Computed values

* La<sub>2</sub>MoTe<sub>3</sub>O<sub>12</sub> in Pnma, No. 62: r2SCAN wavenumber of the highest-lying longitudinal polar phonon 921 cm-1
* KNdPdO<sub>3</sub> in C2/m, No. 12: r2SCAN wavenumber of the highest-lying longitudinal polar phonon 725 cm-1
* YCuOSe in P4/nmm, No. 129: r2SCAN wavenumber of the highest-lying longitudinal polar phonon 581 cm-1
* Li2MnSiO4 in Pnma: r2SCAN+U and HSE06 wavenumber of the highest-lying longitudinal polar phonon 1009 cm-1